First-principles data

We ran r²SCAN+rVV10 on AuInO2 (gold indium oxide) (space group R-3m) and found that its elastic constant C33 is 365.5 GPa, its elastic constant C44 is 13.61 GPa, its Poisson's ratio (Hill average) is 0.392, its longitudinal speed of sound in a polycrystal is 4.425 km/s, its transverse speed of sound in a polycrystal is 1.869 km/s and its elastic Debye temperature is 257.0 K. When ordered HfS1.75Te0.25 (space group R3m) is calculated with MACE-MPA-0 (machine-learned potential), the lowest optical phonon at the zone centre (negative if imaginary) is 42.61 cm⁻¹. We ran DFT-PBE on Cu2GaInS4 (copper gallium indium sulfide) (space group I-4) and found that its volume is 20 Å³/atom. When InAlAsSb (space group R3m) is calculated with MACE-MPA-0 (machine-learned potential) (remark: without LO-TO splitting), the highest zone-center phonon frequency is 330 cm-1.